When unstrained Rb2Se (Fm-3m) is measured, the density is 3.22 g/cm³. Calculations on antifluorite Rb2Se (Fm-3m) (+2.4% biaxial strain in the (001) plane) with r2SCAN yield a density of 3.088 g/cm³, an average nearest-neighbor distance of 3.522 Å, a shortest Rb–neighbor distance in the first coordination shell of 3.522 Å, a maximum first-shell Rb–neighbour separation r_max of 3.522 Å and an εzz (z normal to the (001) plane) of -1.824 %. Calculations on hexagonal Li3P (+1% biaxial strain in the (11-20) plane) with PBE+D3 yield a theoretical minimum direct energy gap of 2.118 eV. Calculations on ScAu2In (Fm-3m) with PBEsol yield an elastic constant C44 of 59.61 GPa and a VRH Poisson's ratio of 0.389. With SevenNet-0 (machine-learned potential), we obtain for RbO3Cl (R3m) a bulk modulus B0 of 16 GPa.